{"formula": "Hg4SnGeSe8", "sg": "C2", "case": "+3.6% uniaxial strain along [010]", "xc": "DFT (PBE)", "maximum distance from Sn to its first-shell neighbors [Å]": 2.587, "average strain perpendicular to the loading direction [%]": -0.890}
{"formula": "Sn₃GeO₈", "sg": "Cmmm", "case": "+1% [010] uniaxial strain", "xc": "DFT (PBEsol)", "maximum distance from Sn to its first-shell neighbors [Å]": 2.097, "average strain perpendicular to the loading direction [%]": -0.099}
{"formula": "SnSiO4", "sg": "Pmmm", "case": "at 10 GPa", "xc": "DFT (PBE)", "maximum distance from Sn to its first-shell neighbors [Å]": 2.054, "relative volume variation [%]": -4.302}
{"formula": "CdSbSnI", "sg": "Pmmn", "case": "at 2 GPa", "xc": "PBE+D3(BJ)", "maximum distance from Sn to its first-shell neighbors [Å]": 3.402, "relative volume variation [%]": -5.221}
{"formula": "SnGe₃Se₄", "sg": "C2/m", "case": "-0.5% equibiaxial strain in (001)", "xc": "r2SCAN meta-GGA", "maximum distance from Sn to its first-shell neighbors [Å]": 2.954, "lattice strain perpendicular to the (001) planes [%]": 0.249}
{"formula": "Sn2Ge2Se3Te", "sg": "Pm", "case": "+0.8% uniaxial strain along [010]", "xc": "rev-vdW-DF2", "remark": "doubtful", "maximum distance from Sn to its first-shell neighbors [Å]": 3.491}
{"formula": "SnGeGaSb₃Te₈", "sg": "Pm", "case": "+2.4% [010] uniaxial strain", "xc": "PBE+D3(BJ)", "maximum distance from Sn to its first-shell neighbors [Å]": 3.056, "average strain perpendicular to the loading direction [%]": -0.866}
{"formula": "SnSi₃CGe₃", "sg": "Cm", "case": "+0.75% [010] uniaxial strain", "xc": "DFT (PBE)", "maximum distance from Sn to its first-shell neighbors [Å]": 2.262, "average strain perpendicular to the loading direction [%]": -0.147}
{"formula": "Sn₂GeSi", "sg": "Pmm2", "case": "-1.5% equibiaxial strain in (001)", "xc": "DFT (PBEsol)", "maximum distance from Sn to its first-shell neighbors [Å]": 2.755, "lattice strain perpendicular to the (001) planes [%]": 1.347}
{"formula": "SnCuInAg", "sg": "Pm", "case": "at p = 0.5 GPa", "xc": "DFT (PBE)", "maximum distance from Sn to its first-shell neighbors [Å]": 3.319, "relative volume variation [%]": -0.855}
{"formula": "Ta₂SnMnO₈", "sg": "C2/m", "case": "+1.6% equibiaxial strain in (100)", "xc": "DFT (PBEsol)", "maximum distance from Sn to its first-shell neighbors [Å]": 2.086, "lattice strain perpendicular to the (100) planes [%]": -1.478}
{"formula": "SnSSe", "sg": "P21/m", "case": "+0.8% biaxial strain in the (100) plane", "xc": "PBE+D3(BJ)", "maximum distance from Sn to its first-shell neighbors [Å]": 2.727, "lattice strain perpendicular to the (100) planes [%]": -0.934}
{"formula": "SnSi₅C₆", "sg": "C2", "case": "at p = 10 GPa", "xc": "r2SCAN meta-GGA", "maximum distance from Sn to its first-shell neighbors [Å]": 2.101, "relative volume variation [%]": -4.293}
{"formula": "SnGe₂O₆", "sg": "C2/c", "case": "+0.5% equibiaxial strain in (001)", "xc": "DFT (PBEsol)", "maximum distance from Sn to its first-shell neighbors [Å]": 2.151, "lattice strain perpendicular to the (001) planes [%]": -0.250}
{"formula": "Sn₂Si₂CGe₃", "sg": "Amm2", "case": "+0.5% [010] uniaxial strain", "xc": "DFT (PBEsol)", "maximum distance from Sn to its first-shell neighbors [Å]": 2.531, "average strain perpendicular to the loading direction [%]": -0.207}
{"formula": "SnGe₉", "sg": "Imm2", "xc": "r2SCAN meta-GGA", "maximum distance from Sn to its first-shell neighbors [Å]": 2.632}
{"formula": "Al₈C₃Sn₃", "sg": "C2/m", "case": "at p = 7.5 GPa", "xc": "DFT (PBEsol)", "maximum distance from Sn to its first-shell neighbors [Å]": 3.184, "relative volume variation [%]": -7.892}
{"formula": "SnVO₄", "sg": "Cmmm", "xc": "DFT (PBEsol)", "maximum distance from Sn to its first-shell neighbors [Å]": 2.065}
{"formula": "Sn₃HfO₈", "sg": "Cmmm", "xc": "DFT (PBE)", "maximum distance from Sn to its first-shell neighbors [Å]": 2.100}
{"formula": "Sn₂Cu₃Co₃", "sg": "Amm2", "xc": "DFT (PBEsol)", "maximum distance from Sn to its first-shell neighbors [Å]": 2.696}
{"formula": "SnGeSi₆", "sg": "Amm2", "case": "+0.8% [010] uniaxial strain", "xc": "r2SCAN meta-GGA", "maximum distance from Sn to its first-shell neighbors [Å]": 2.543, "average strain perpendicular to the loading direction [%]": -0.166}
{"formula": "Sn₄Pt", "sg": "Ccce", "case": "-2% equibiaxial strain in (001)", "xc": "DFT (PBEsol)", "maximum distance from Sn to its first-shell neighbors [Å]": 2.981, "lattice strain perpendicular to the (001) planes [%]": 1.300}
{"formula": "Sn₄Ni₃Co₃TeS₃", "sg": "Cm", "case": "-2.4% [010] uniaxial strain", "xc": "DFT (PBEsol)", "maximum distance from Sn to its first-shell neighbors [Å]": 3.308, "average strain perpendicular to the loading direction [%]": 0.703}
{"formula": "Sn₃GeSi₂N₈", "sg": "Pm", "case": "-0.75% equibiaxial strain in (001)", "xc": "DFT (PBE)", "maximum distance from Sn to its first-shell neighbors [Å]": 2.095, "lattice strain perpendicular to the (001) planes [%]": 0.596}
{"formula": "PtSnTe₄", "sg": "P2/m", "case": "-3% equibiaxial strain in (010)", "xc": "rev-vdW-DF2", "maximum distance from Sn to its first-shell neighbors [Å]": 3.003, "lattice strain perpendicular to the (010) planes [%]": 2.050}
{"formula": "SnVS₄", "sg": "Cmmm", "case": "at p = 6 GPa", "xc": "DFT (PBEsol)", "maximum distance from Sn to its first-shell neighbors [Å]": 2.507, "relative volume variation [%]": -5.772}
{"formula": "Sn₂Cu₅Ag", "sg": "Pm", "case": "+2% equibiaxial strain in (100)", "xc": "DFT (PBEsol)", "maximum distance from Sn to its first-shell neighbors [Å]": 3.057, "lattice strain perpendicular to the (100) planes [%]": -2.428}
{"formula": "Sn₅S₂Se₂Te", "sg": "Imm2", "case": "-0.75% equibiaxial strain in (010)", "xc": "DFT (PBEsol)", "maximum distance from Sn to its first-shell neighbors [Å]": 3.084, "lattice strain perpendicular to the (010) planes [%]": 0.135}
{"formula": "SnGe2", "sg": "C2/m", "case": "+2% biaxial strain in the (001) plane", "xc": "DFT (PBEsol)", "maximum distance from Sn to its first-shell neighbors [Å]": 2.850, "lattice strain perpendicular to the (001) planes [%]": -1.433}
{"formula": "TiMo2SnSe8", "sg": "C2/m", "case": "-3% uniaxial strain along [001]", "xc": "DFT (PBEsol)", "maximum distance from Sn to its first-shell neighbors [Å]": 2.737, "average strain perpendicular to the loading direction [%]": 0.685}